Simulation summary

With r²SCAN, we obtain for CSi3 (P2/m) a near-Fermi-level density of states (DOS, window half-width ≈ 0.2 eV) of 0.176 states/eV per atom.